Simulation summary

crystal	symmetry	functional	remark	result
BaAg2SiSe3S	P1	r2SCAN+rVV10 and r2SCAN	signs depend on the cell's orientation	piezoelectric stress coefficient (e11) 0.18 C/m²; piezoelectric stress coefficient (e12) -0.02 C/m²; piezoelectric stress coefficient (e13) 0.05 C/m²; piezoelectric stress coefficient (e14) 0.04 C/m²; piezoelectric stress coefficient (e15) 0.02 C/m²; piezoelectric stress coefficient (e16) -0.08 C/m²
Tl2HgSnSe4	I-42m	r2SCAN+rVV10 and r2SCAN	signs depend on the cell's orientation	piezoelectric stress coefficient (e14) 0.23 C/m²; piezoelectric stress coefficient (e36) 0.25 C/m²
GeSbP	Pm	r2SCAN+rVV10 and r2SCAN	signs depend on the cell's orientation	piezoelectric stress coefficient (e31) 0.03 C/m²; piezoelectric stress coefficient (e32) -0.11 C/m²; piezoelectric stress coefficient (e33) 0.57 C/m²; piezoelectric stress coefficient (e35) -0.01 C/m²
MgAl₂TeSe₃	P1	r2SCAN+rVV10 and r2SCAN	signs depend on the cell's orientation	piezoelectric stress coefficient (e21) -0.02 C/m²; piezoelectric stress coefficient (e22) 0.00 C/m²; piezoelectric stress coefficient (e23) -0.01 C/m²; piezoelectric stress coefficient (e24) 0.03 C/m²; piezoelectric stress coefficient (e25) 0.15 C/m²; piezoelectric stress coefficient (e26) -0.01 C/m²
SrBi₅O₉	P1	r2SCAN+rVV10 and HSE06	signs depend on the cell's orientation	piezoelectric stress coefficient (e11) 2.36 C/m²; piezoelectric stress coefficient (e12) -0.15 C/m²; piezoelectric stress coefficient (e13) 0.33 C/m²; piezoelectric stress coefficient (e14) -0.69 C/m²; piezoelectric stress coefficient (e15) 0.21 C/m²; piezoelectric stress coefficient (e16) -0.21 C/m²
KLaGeSe4	P21	r2SCAN+rVV10 and r2SCAN	signs depend on the cell's orientation	piezoelectric stress coefficient (e14) 0.01 C/m²; piezoelectric stress coefficient (e16) -0.01 C/m²; piezoelectric stress coefficient (e21) 0.14 C/m²; piezoelectric stress coefficient (e22) 0.57 C/m²; piezoelectric stress coefficient (e23) -0.08 C/m²; piezoelectric stress coefficient (e25) 0.00 C/m²
silica (SiO₂)	Cc	r2SCAN	signs depend on the cell's orientation	piezoelectric stress coefficient (e31) -0.01 C/m²; piezoelectric stress coefficient (e32) 0.05 C/m²; piezoelectric stress coefficient (e33) 0.00 C/m²; piezoelectric stress coefficient (e35) -0.05 C/m²
SrZnB2O5	C2	r2SCAN	signs depend on the cell's orientation	piezoelectric stress coefficient (e14) -0.04 C/m²; piezoelectric stress coefficient (e16) 0.02 C/m²; piezoelectric stress coefficient (e21) -0.08 C/m²; piezoelectric stress coefficient (e22) -0.75 C/m²; piezoelectric stress coefficient (e23) 0.00 C/m²; piezoelectric stress coefficient (e25) -0.15 C/m²
Cd2Ge2As3P	C2	r2SCAN+rVV10 and r2SCAN	signs depend on the cell's orientation	piezoelectric stress coefficient (e34) -0.01 C/m²; piezoelectric stress coefficient (e36) -0.11 C/m²
NiAsO₃	P1	r2SCAN+U and HSE06	signs depend on the cell's orientation	piezoelectric stress coefficient (e11) 0.12 C/m²; piezoelectric stress coefficient (e12) 0.49 C/m²; piezoelectric stress coefficient (e13) 0.22 C/m²; piezoelectric stress coefficient (e14) 0.06 C/m²; piezoelectric stress coefficient (e15) -0.15 C/m²; piezoelectric stress coefficient (e16) -0.15 C/m²
RhSbS	P2₁3	r2SCAN	signs depend on the cell's orientation	piezoelectric stress coefficient (e14) -0.11 C/m²
MgBe₂S₃	Cc	r2SCAN	signs depend on the cell's orientation	piezoelectric stress coefficient (e11) 0.03 C/m²; piezoelectric stress coefficient (e12) -0.12 C/m²; piezoelectric stress coefficient (e13) 0.05 C/m²; piezoelectric stress coefficient (e15) 0.00 C/m²; piezoelectric stress coefficient (e24) -0.03 C/m²; piezoelectric stress coefficient (e26) -0.07 C/m²
sodium pentafluoroantimonate(III) (Na₂SbF₅)	P2₁2₁2₁	r2SCAN	signs depend on the cell's orientation	piezoelectric stress coefficient (e14) -0.01 C/m²; piezoelectric stress coefficient (e25) -0.09 C/m²; piezoelectric stress coefficient (e36) -0.11 C/m²
yttrium heptatantalate (YTa₇O₁₉)	P6̄c2	r2SCAN	signs depend on the cell's orientation	piezoelectric stress coefficient (e22) 0.08 C/m²
BaSiTeO6	P312	r2SCAN	signs depend on the cell's orientation	piezoelectric stress coefficient (e14) -0.13 C/m²; piezoelectric stress coefficient (e22) -0.24 C/m²
strontium bismuth tantalate (SrBi₂Ta₂O₉)	Cmc2₁	r2SCAN+rVV10 and r2SCAN	signs depend on the cell's orientation	piezoelectric stress coefficient (e15) -0.83 C/m²; piezoelectric stress coefficient (e24) -0.18 C/m²; piezoelectric stress coefficient (e31) -0.14 C/m²; piezoelectric stress coefficient (e32) -0.25 C/m²; piezoelectric stress coefficient (e33) -0.68 C/m²
CaLaCrTiO6	Pc	r2SCAN+U and HSE06	signs depend on the cell's orientation	piezoelectric stress coefficient (e31) -0.11 C/m²; piezoelectric stress coefficient (e32) 0.12 C/m²; piezoelectric stress coefficient (e33) 0.09 C/m²; piezoelectric stress coefficient (e35) 0.00 C/m²
ordered W₀.₂₅Mo₀.₇₅Se₂	P6̄m2	r2SCAN+rVV10 and r2SCAN	signs depend on the cell's orientation	piezoelectric stress coefficient (e22) 0.04 C/m²
ordered RuSe₀.₅S₁.₅	P2₁	r2SCAN	signs depend on the cell's orientation	piezoelectric stress coefficient (e34) 0.03 C/m²; piezoelectric stress coefficient (e36) 0.02 C/m²
La5V2O12	C2	PBEsol+U	signs depend on the cell's orientation	piezoelectric stress coefficient (e14) -0.18 C/m²; piezoelectric stress coefficient (e16) 0.13 C/m²; piezoelectric stress coefficient (e21) -0.24 C/m²; piezoelectric stress coefficient (e22) -1.19 C/m²; piezoelectric stress coefficient (e23) -0.35 C/m²; piezoelectric stress coefficient (e25) 0.05 C/m²
Ag₂GeTe₂S	Cmc2₁	r2SCAN+rVV10 and r2SCAN	signs depend on the cell's orientation	piezoelectric stress coefficient (e15) -0.14 C/m²; piezoelectric stress coefficient (e24) 0.05 C/m²; piezoelectric stress coefficient (e31) -0.06 C/m²; piezoelectric stress coefficient (e32) -0.25 C/m²; piezoelectric stress coefficient (e33) -0.38 C/m²
MgVSiO5	P1	r2SCAN+U and HSE06	signs depend on the cell's orientation	piezoelectric stress coefficient (e21) 0.05 C/m²; piezoelectric stress coefficient (e22) 0.27 C/m²; piezoelectric stress coefficient (e23) -0.28 C/m²; piezoelectric stress coefficient (e24) 0.11 C/m²; piezoelectric stress coefficient (e25) 0.17 C/m²; piezoelectric stress coefficient (e26) 0.42 C/m²
BaLaMnNbO₆	P1	r2SCAN+U and HSE06	signs depend on the cell's orientation	piezoelectric stress coefficient (e11) 0.10 C/m²; piezoelectric stress coefficient (e12) -0.25 C/m²; piezoelectric stress coefficient (e13) 0.21 C/m²; piezoelectric stress coefficient (e14) 0.00 C/m²; piezoelectric stress coefficient (e15) -0.25 C/m²; piezoelectric stress coefficient (e16) -0.20 C/m²
ScNiAs	F4̄3m	r2SCAN	signs depend on the cell's orientation	piezoelectric stress coefficient (e14) 0.39 C/m²